1. AgCuIn$_2$S$_4$ in I$\bar{4}$, No. 82: r2SCAN electrons per atom (filled shells, Ag 4d) 9.8, band centre from the valence band top (filled shells, Ag 4d) -3.37 eV, electrons per atom (filled shells, Cu 3d) 9.8, band centre from the valence band top (filled shells, Cu 3d) -1.43 eV, electrons per atom (filled shells, In 5s) 1.0, band centre from the valence band top (filled shells, In 5s) -7.01 eV
2. Zr$_2$NbSi$_2$ in P4/mbm, No. 127: r2SCAN resistivity times mean free path along worst axis 22.2 ×10⁻¹⁶ Ω m²
3. La$_2$Mg$_{16}$Bi in R3m, No. 160: r2SCAN states at the Fermi level 0.41 per eV per atom
4. Sc2Rh3Ga2 in C2/m: r2SCAN energy of formation -0.91 eV/atom
5. Tl$_3$SrMn$_2$Cl$_9$ in P$\bar{3}$m1, No. 164: r2SCAN+U+rVV10 volume 28.1 Å³/atom
6. SrLa4In5 in P4/mmm: r2SCAN width of hyperbolic range 0.00 eV, mean interband ε2 from 800 to 2500 nm 36
7. ZrTiPt in Imma, No. 74: r2SCAN energy of formation -0.84 eV/atom
8. Zr2CuGa3 in Cm: r2SCAN interband ε2 (0.5 eV) 49, interband ε2 (0.75 eV) 36, interband ε2 (1 eV) 31, interband ε2 (1.25 eV) 22, interband ε2 (1.5 eV) 20, interband ε2 (2 eV) 18
9. PdCu4Au5 in P4/mmm: r2SCAN bulk modulus 160 GPa
10. RhPt in I4$_1$/amd, No. 141: r2SCAN nearest neighbours (Rh–Pt) 2.73 Å
11. Sr$_2$MnRh$_4$Sb$_3$ in P$\bar{4}$m2, No. 115, 121Sb Mössbauer spectrum: r2SCAN mean isomer shift against InSb 1.93 mm/s
12. Rb$_2$TlYCl$_6$ in P2$_1$/c, No. 14: r2SCAN+rVV10 shifted to the HSE06 gap onset of direct absorption at 1 per μm 5.38 eV, computed onset above band gap 0.10 eV, onset of direct absorption at 10 per μm 5.51 eV, direct absorption at 589 nm 0.00 per μm, efficiency of an ideal solar cell 0.5 μm thick by direct absorption 0.0 %
13. C10H18CuN4O14P4 in P-1: r2SCAN+rVV10 electrons per atom (filled shells, N 2p) 3.3, band centre from the valence band top (filled shells, N 2p) -6.13 eV, electrons per atom (filled shells, H 1s) 0.5, band centre from the valence band top (filled shells, H 1s) -6.88 eV, electrons per atom (filled shells, Cu 3d) 9.2, band centre from the valence band top (filled shells, Cu 3d) -1.86 eV
14. NaPdBr5 in C2/c: r2SCAN+rVV10 nearest neighbours (Pd–Br) 2.48 Å, nearest neighbours (Na–Br) 2.91 Å
15. Cu$_2$GeS$_3$ (copper germanium sulfide) in Imm2, No. 44: r2SCAN bulk over shear modulus 2.28, longitudinal sound speed 5.38 km/s, transverse sound speed 2.83 km/s, mean sound speed 3.16 km/s, Debye temperature 357 K, minimum lattice thermal conductivity 0.88 W/(m K); vs experiment: Cu2GeS3 (Cc): Debye temperature = 254 K (300 K); Cu2GeS3 (high-temperature cubic, F-43m): longitudinal speed of sound = 5.66 km/s (polycrystal, ultrasonic)
16. BaCaZn2Ge2 in P-3m1: r2SCAN nearest neighbours (Zn–Ge) 2.51 Å, nearest neighbours (Ca–Zn) 3.17 Å, nearest neighbours (Ba–Ge) 3.49 Å